[PET-OMat-S (machine-learned potential)] cubic Rh₃Pu (Pm3̄m, cubic), Ni_{Rh}, 1 out of 24: substitution energy = 0.32 eV
[BLYP+D3(BJ)] cubic CdO₂, N_{O}, 1 out of 16 (remark: doubtful: it includes the strain energy of another functional's geometry): substitution energy = 2.39 eV
[DFT (PBEsol)] SrCuBi (P-6m2), (11-20) surface, 9.1 Å film: E_vac − EF = 3.37 eV
[WC] tetragonal ordered ZnSe₀.₅Te₀.₅ (110) (I4̄2d, tetragonal), t_film = 18.6 Å: CBM depth below vacuum = 3.99 eV
[HISS] trigonal InGeS₃ (P3̄1m, trigonal), isolated sheet, layer number N = 1: computed direct gap Eg,dir = 3.566 eV
[r2SCAN+D3(BJ)] rhombohedral LaF₂I (R3̄m, rhombohedral), V_{La}⁰, supercell size: 32 atoms: mean radial displacement of the defect's first coordination shell (positive outward) = 0.292 angstrom, maximum displacement of a host atom from its unrelaxed position = 1.853 angstrom
[DD-r2SCANH] monoclinic Hg₂CdS₂Se (C2, monoclinic), Cdᵢ⁰, supercell size: 24 atoms: computed width of the largest electronic gap close to EF = 0.691 eV, computed HOMO-LUMO gap = 0.691 eV
[r2SCAN+D3(BJ)-ATM] ordered In₀.₅Al₀.₅Cl₃, Se_{Cl} in a sheet, 1 out of 24 (remark: doubtful): ionisation energy = 7.60 eV
[HSE12] body-centered cubic V (111), t_film = 12.0 Å: computed bandgap = 0.00 eV; vs experiment: bulk V (Im-3m): band gap 0 eV (a metal, no gap)
[DFT (r2SCAN)] monoclinic La₂Cl₅At (Pm, monoclinic), V_{Cl}⁰ (site 5 of 5), supercell size: 32 atoms: mean radial displacement of the defect's first coordination shell (positive outward) = -0.008 angstrom, maximum displacement of a host atom from its unrelaxed position = 0.217 angstrom
[vdW-DF2] monoclinic ZnCd₅S₃Se₃ (Cm, monoclinic): computed width of the largest electronic gap close to EF = 0.603 eV, computed HOMO-LUMO gap = 0.603 eV
[DFT (PBEsol)] rhombohedral KO₃I (112̄0), t_film = 9.2 Å: E_surf = 0.23 J m⁻²
[DFT (r2SCAN)] monoclinic Ga₂Ba₄O (P2₁/m, monoclinic): unit-cell edge length a = 8.106 angstrom, lattice parameter b = 7.440 angstrom, lattice parameter c = 8.857 angstrom
[hybrid DFT (HSE06)] trigonal ordered CdSe₀.₆₂₅Te₀.₃₇₅ (P3m1, trigonal), V_{Se}⁰ (site 3 of 5), supercell size: 48 atoms: computed width of the largest electronic gap close to EF = 1.089 eV, computed HOMO-LUMO gap = 1.089 eV
[DFT (PBEsol)] cubic CuBC₄N₄ (P4̄3m, cubic), Pt_{Cu}, 1 out of 4: total spin magnetic moment of the cell = 1 μ_B, largest single-site spin moment (m_max) = 0.557 μ_B
[DFT (PBEsol)] tetragonal Ga₄YSr (I4̄m2, tetragonal), Sc_{Sr}, 1 out of 5: substitution energy = -0.18 eV
[DFT (LDA)] monoclinic ordered RbCl₀.₈I₀.₂ (C2/m, monoclinic) (remark: doubtful: it includes the strain energy of another functional's geometry): enthalpy of formation = -2.01 eV atom⁻¹
[DFT (PBEsol)] double perovskite La₂LiSbO₆ (010), t_film = 11.5 Å: E_surf = 1.16 J m⁻²
[hybrid DFT (HSE06)] D019 SnTi₃: density of states N(E) averaged over approximately EF ± 0.4 eV = 0.769 states/eV per atom
[DFT (PBEsol)] orthorhombic ordered InP₀.₅Sb₀.₅ (Ima2, orthorhombic): bulk modulus = 52 GPa
[DFT (r2SCAN)] rhombohedral CuAg₃ (R3̄m, rhombohedral): atomic volume = 15.9 A^3/atom
[HSE12s] monoclinic ZnCa₃Sr (010) (Cm, monoclinic), t_film = 6.2 Å (remark: doubtful: it includes the strain energy of another functional's geometry): E_surf = 0.51 J m⁻²
[DFT (PBEsol)] Mg2LaPd2 (I4/mmm), Gd substituting for La, 1 in 5: density of states N(E) averaged over approximately EF ± 0.4 eV = 0.653 states/eV per atom, spin polarization around the Fermi energy = -21.58 %, total spin magnetic moment of the cell = 7.067 μ_B, largest single-site spin moment (m_max) = 6.962 μ_B
[hybrid DFT (HSE06)] tetragonal Zn₂LaMg₂ (100) (I4/mmm, tetragonal), t_film = 8.6 Å: computed bandgap = 0.00 eV
[DFT (PBEsol)] thortveitite-type In2Ge2O7 (C2/m), Li substituting for Ge, 1 in 6: substitution energy = 6.50 eV
[SG4] orthorhombic Ti₄ZrHf₃Ge₄ (Amm2, orthorhombic) (remark: doubtful: it includes the strain energy of another functional's geometry): mixing energy relative to HfTiGe and ZrTiGe in the I4/mmm structure = 0.465 meV atom⁻¹
[DFT (r2SCAN)] Cu3Au-type Ir₃V, Au_{V}, 1 out of 8: density of states N(E) averaged over approximately EF ± 0.4 eV = 0.657 states/eV per atom
[BEEF-vdW] A-site-ordered perovskite Cu₃Fe₄SrO₁₂, V_{O}⁰, 40 atoms per supercell, pure elements as reference (remark: doubtful: it includes the strain energy of another functional's geometry): defect formation energy = 2.42 eV
[revM11] monoclinic HgSn₂Se₃ (C2/c, monoclinic), Te_{Se} (4-fold site), 1 out of 12 (remark: doubtful): computed width of the largest electronic gap close to EF = 4.934 eV, computed HOMO-LUMO gap = 4.934 eV
[DFT (PBEsol)] trigonal AlCo₂Si₂ (P3̄m1, trigonal), Cu_{Co}, 1 out of 12: density of states N(E) averaged over approximately EF ± 0.4 eV = 0.277 states/eV per atom
[GAM] tetragonal GaLaSrO₄ (100) (I4mm, tetragonal), t_film = 9.6 Å: ionisation energy = 4.42 eV
[MACE-MPA-0 (machine-learned potential)] tetragonal NiPt₂CoFe₄ (P4mm, tetragonal): atomic volume = 12.9 A^3/atom